Computed values

## Al1 Ir1 O3 (C2/m, no. 12)
r²SCAN results
net moment: 0.00 μB/atom

## As2 Be1 Ca1 Mn1 (P3m1, no. 156)
r²SCAN results
net moment: 0.00 μB/atom

## O4 Ru2 Sr1 (I4_1/amd, no. 141)
r²SCAN results
remark: the magnetic order is undecided
net moment: 0.29 μB/atom

## Bi1 La1 S5 Sn1 (Pnnm, no. 58)
r²SCAN+rVV10 results
net moment: 0.00 μB/atom

## Cr1 Cu1 Mg1 Te3 (P-6c2, no. 188)
r²SCAN+rVV10 results
net moment: 0.00 μB/atom

## F1 Mn2 N1 (I4_1/amd, no. 141)
r²SCAN results
net moment: 0.00 μB/atom

## Al2 Co1 (Pnma, no. 62)
r²SCAN results
remark: the magnetic order is undecided
net moment: 0.15 μB/atom

## hohmannite (Fe2O(SO4)2·8H2O)
r²SCAN+U+rVV10 results
net moment: 0.00 μB/atom

## Er1 O4 Ru1 (P-1, no. 2)
r²SCAN results
remark: 4f moments left out
net moment: 0.00 μB/atom

## TiV2Ge (P42/mmc)
r²SCAN results
net moment: 0.00 μB/atom

## B2 Ir2 Mn1 (P-3m1, no. 164)
r²SCAN results
net moment: 0.00 μB/atom

## Hg3 I2 P2 (R-3m, no. 166)
r²SCAN+rVV10 results
net moment: 0.00 μB/atom

## B2 Cu1 O4 (P4_2/mcm, no. 132)
r²SCAN+U results
net moment: 0.00 μB/atom

## Cu1 Mo1 S2 (P2_1/c, no. 14)
r²SCAN+rVV10 results
net moment: 0.00 μB/atom

## Mn3Ge5 (P-4n2)
r²SCAN results
net moment: 0.00 μB/atom

## Ir1 Os1 Ta1 (Ama2, no. 40)
r²SCAN results
net moment: 0.00 μB/atom

## As3 Au1 Si1 Th5 (Imm2, no. 44)
r²SCAN+rVV10 results
net moment: 0.00 μB/atom

## Y2MnNi (Pmc21)
r²SCAN results
net moment: 0.00 μB/atom

## Si3 Sr3 Y2 (P4/mbm, no. 127)
r²SCAN results
remark: the magnetic order is undecided
net moment: 0.05 μB/atom

## Ge7 Rb7 Si1 Te12 Tl1 (P1, no. 1)
r²SCAN+rVV10 results
net moment: 0.00 μB/atom

## NaCl-type RaO
r²SCAN results
net moment: 0.00 μB/atom

## Mn1 Mo1 Sb2 (P2_1/m, no. 11)
r²SCAN results
net moment: 0.00 μB/atom

## Bi1 O4 Ru1 (Pna2_1, no. 33)
r²SCAN results
net moment: 0.00 μB/atom

## Ti4Mn2N (Fd-3m)
r²SCAN results
net moment: 0.38 μB/atom

## Co2 Y2 Zr1 (P4/mbm, no. 127)
GGA-PBEsol results
net moment: 0.00 μB/atom

## Br1 I1 Zr1 (P31m, no. 157)
r²SCAN results
net moment: 0.00 μB/atom

## La1 O5 Sc1 Sr2 (Pm, no. 6)
r²SCAN results
net moment: 0.00 μB/atom

## Ni1 Pd7 (Fm-3m, no. 225)
r²SCAN results
net moment: 0.43 μB/atom

## AuInTe2 (I-42d)
r²SCAN+rVV10 results
net moment: 0.00 μB/atom

## Ir5 Mn8 Ti1 (Cmmm, no. 65)
r²SCAN results
net moment: 0.00 μB/atom

## C1 Mn4 Rh5 (P4_2/m, no. 84)
r²SCAN results
net moment: 0.20 μB/atom

## Ir2AsP3 (P21)
r²SCAN+rVV10 results
net moment: 0.00 μB/atom